Calculated properties

According to DFT-r2SCAN, the Mn_Ni substitutional defect at the (111) twin boundary in MnP-type NiSi (solute at the Ni site with the most free volume, 1 atom per 1.14 nm²) (remark: not checked against measurements) has an E$_{seg}$ relative to a substitutional site in bulk NiSi (negative if bound) of -0.33 eV.